At the HSE06 level, orthorhombic CsNpAgS3 (space group Cmcm) (+3.6% biaxial strain in (001), no Poisson relaxation) shows a largest spin moment on one atom of 2.948 μB. At the r2SCAN level, monoclinic NiWO4 (space group P2/c) ((010) in-plane biaxial strain of -1%) shows a longest distance from O to its first shell of neighbours of 2.117 Å and a strain normal to the (010) plane of 0.963 %. At the PBEsol level, Nb2SC MAX phase shows a formation energy of -0.94 eV/atom. According to LDA, monoclinic C2As2F12N2Te4 (space group P21/c) (under 1 GPa) has an electron effective mass of 1.97 m_e. At the PBEsol+D3(BJ) level, tetragonal Cu2CdGeSe4 shows a volume of 22.3 Å³/atom. According to PBEsol, orthorhombic NbRuIrCu (space group Pmmm) has a formation energy of -0.22 eV/atom. At the HSE06 level, Ba2CoZnO2S2 (space group P3m1) (+2.4% biaxial strain in the (0001) plane) shows a largest spin moment on one atom of 2.316 μB. At the PBEsol level, orthorhombic Si3NbO8 (space group Cmmm) (remark: doubtful) shows a lattice constant a of 7.896 Å. According to SevenNet-0 (machine-learned potential), CuInSbS4 (space group Imma) has a bulk modulus of 63 GPa. According to LAK, trigonal ScInAlN3 (space group P3m1) (uniaxially strained by +2.4% along [0001]) has a calculated smallest direct gap of 1.480 eV. At the HSE12s level, tetragonal Mg3BN3 (space group P4/mmm) (+2% biaxial strain in (001), no Poisson relaxation) shows an onset of strong absorption (10 per μm) of 4.737 eV, a reflectance at 589 nm of 11.81 %, a refractive index at 589 nm of 2.047, an extinction coefficient at 589 nm of 0.032, a refractive index at 193 nm of 2.279 and an extinction coefficient at 193 nm of 0.445. At the WC level, Rb2GeCl4 (space group C2/m) shows a formation energy of -1.63 eV/atom.